First-principles data

## Al₃PSe₃ [Pc]
r²SCAN results
formation energy per atom: -0.92 eV/atom

## NiFeSe₂ [Pmma]
r2SCAN+rVV10 results
average volume per atom: 16.8 Å³ per atom

## ZnMnO₂ [Pna2₁]
PBE+U results
theoretical minimum direct energy gap: 1.02 eV

## NaTa(BO3)2 [R-3]
HSE results
average volume per atom: 11.2 Å³ per atom

## Ag₂S₄O₁₃ [C2]
r2SCAN+rVV10 results
ρ_calc: 3.10 g cm⁻³
formation energy with respect to competing phases: 49 meV per atom
E_coh per atom: 4.02 eV/atom

## Li₄V₂O₇ [P1]
r2SCAN+U results
average volume per atom: 11.6 Å³ per atom

## MnIBr [Pmn21]
r²SCAN results
average volume per atom: 30.0 Å³ per atom

## NaLuMgSe₃ [R3m]
r2SCAN+rVV10 results
formation energy per atom: -1.75 eV/atom

## NaSiBO₄ [I4̄], ISPIN = 1
r²SCAN results
ρ_calc: 2.79 g cm⁻³
E_coh per atom: 6.05 eV/atom

## RbMn₃O₆ [Cmcm]
HSE results
theoretical band gap Eg: 2.07 eV

## PuNiAl [P6̄2m]
r²SCAN results
average volume per atom: 17.8 Å³ per atom

## LuAcO3 [Pnma]
r²SCAN results
average volume per atom: 15.3 Å³ per atom

## Ta₅PtB₂ [I4/mcm]
GGA-PBE results
formation energy per atom: -0.52 eV/atom

## Rb₂MnFeS₄ [C2]
r²SCAN results
formation energy per atom: -1.11 eV/atom

## Ag₃FeSc₃RhO₉ [P3m1]
r2SCAN+U results
formation energy per atom: -2.20 eV/atom

## Mn₃Ga [Pm3̄m]
r²SCAN results
remark: the magnetic order is undecided
largest atomic magnetic moment: 3.63 μB
saturation magnetization: 0.00 T
spin polarization ratio at the Fermi energy (absolute value): 0.0 %
energy gain of the FM state over the most stable alternative spin configuration: -69 meV per magnetic atom
experimental value: Mn3Ga (D0_22, I4/mmm): ordered moment 3.29 μB (for Mn, 2b site, total magnitude, tilted 21 deg from c-axis, neutron diffraction), saturation magnetisation 0.23 T (298 K)

## matlockite-type strontium fluoroiodide
r2SCAN+rVV10 results
average volume per atom: 26.4 Å³ per atom

## Na₃Be₃SiAs₂ [P6̄m2]
r²SCAN results
bulk modulus B: 45 GPa

## Ti3Os2Cu3 [P4/mmm]
GGA-PBE results
average volume per atom: 14.1 Å³ per atom

## CaB2C2 [P4/mbm]
r²SCAN results
net spin moment: 0.00 μ_B/atom

## KCaBiI6 [P312]
vdW-DF-cx results
ρ_calc: 4.29 g cm⁻³
formation energy with respect to competing phases: 28 meV per atom

## Na₂ZrS₃ [Imm2]
rev-vdW-DF2 results
formation energy per atom: -1.51 eV/atom

## LuCoBe [Pnma]
r²SCAN results
ρ_calc: 9.35 g cm⁻³
formation energy with respect to competing phases: 91 meV per atom
E_coh per atom: 4.40 eV/atom
DOS(EF): 0.74 per eV per atom

## YPaW2N6 [Imm2]
r²SCAN results
net spin moment: 0.00 μ_B/atom

## Fe₂Sc₃Al₃O₁₂ [Ia3̄d]
r2SCAN+U results
bulk modulus B: 186 GPa

## YPt₂Si [Cmcm]
GGA-PBE results
ρ_calc: 11.21 g cm⁻³
formation energy with respect to competing phases: 38 meV per atom
E_coh per atom: 6.09 eV/atom
DOS(EF): 0.69 per eV per atom

## Mn₂Ni₄InSn [R3̄m]
GGA-PBE results
average volume per atom: 13.9 Å³ per atom

## Cs₂VS₃ [Cmcm]
r2SCAN+rVV10 results
remark: the magnetic order is undecided
net spin moment: 0.17 μ_B/atom

## Ca₃Y₂Te₆ [R3̄m]
r²SCAN results
net spin moment: 0.00 μ_B/atom

## Sr₂TeO₅ [C2/m]
GGA-PBE results
average volume per atom: 14.3 Å³ per atom

## tetragonal mercury(II) oxide
r2SCAN+rVV10 results
formation energy per atom: -0.32 eV/atom
experimental value: HgO (montroydite (red, orthorhombic), Pnma): formation enthalpy -90.83 kJ/mol (298.15 K)

## AgReS₄ [I222]
r2SCAN+rVV10 results
ρ_calc: 4.78 g cm⁻³
formation energy with respect to competing phases: 210 meV per atom
E_coh per atom: 4.08 eV/atom